At the PBEsol level, an Ir5V(010) slab [Cmmm] (t_film = 11.4 Å) shows a work function of 5.2 eV.
At the HSE06 level, a SnZnSc(010) slab [Pnma] (t_film = 8.6 Å) shows a work function of 4.3 eV.
According to PBEsol, a ZnFe4Hf5(110) slab [P4/mmm] (t_film = 6.6 Å) has a work function of 4.3 eV.
According to LDA, the (110) surface of Ti2MoNi [P4/mmm] (8.7 Å film) has a work function of 4.5 eV.